Task: estimate the r2SCAN+SOC result for a neutral S vacancy (next to 1 Sn and 2 Th) in Rb2ThSnS4 [P2/m] (32-atom cell, from the pure elements).
Answer: energy of formation 4.41 eV

Task: estimate the DFT-HSE06 result for a neutral aluminum monovacancy (next to 6 Al, 3 Cu and 3 Ni) in Ni2CuAl2 [R3m] (35-atom cell).
Answer: electronic density of states near the Fermi level (within about 0.4 eV) 0.350 states/eV per atom

Q: What does DFT-HSE06 give for Mg substituting for Be in Li2BeSiTe4 [I-4] (1 in 4) (remark: doubtful: it includes the strain energy of another functional's geometry)?
A: The substitution energy is -0.94 eV.

Q: What does r2SCAN+rVV10 give for the (110) surface of Cs2KCrBr6 [Fm-3m] (11.8 Å film)?
A: The largest on-site spin moment is 2.949 μ_B.